First-principles data

- 4H-SiC, Pt_{i} defect, spin magnetic moments of 1 and 0 μB in charge states -1 and -2, respectively: HISS + one-dimensional multiphonon theory with HSE06 coupling (remark: such values missed their lab check badly, and real capture can be far faster) direct multiphonon capture cross-section at 300 K (electron capture at charge -1) 4e-17 cm²